monoclinic CdSn3At8 (Pm) by rVV10 -> volume 42.7 Å³/atom
ScNbFeSi2 (C2/m) by r2SCAN+rVV10 -> volume 15.0 Å³/atom
Sr3InAlSi2 (Imm2) by PET-MAD-S 1.6 (machine-learned potential) -> volume 28.8 Å³/atom
orthorhombic Ca2SiTe3Se (Amm2) by DFT (PBEsol) -> volume 31.5 Å³/atom